Computed values

compound  system  functional  remark  adsorbate-modified work function [eV]
bare (0001)-oriented ruthenium surface  intact adsorbed hexafluoroacetylacetone (enol), coverage = 0.99/nm2  r2SCAN on r2SCAN+rVV10 geometries  -  5.21
Ir(111) surface with a 1/4 ML (2×2) oxygen overlayer in fcc hollow sites  intact adsorbed Cl2, coverage = 0.98/nm2  r2SCAN on r2SCAN+rVV10 geometries  at best metastable, as a reacted form is lower  6.13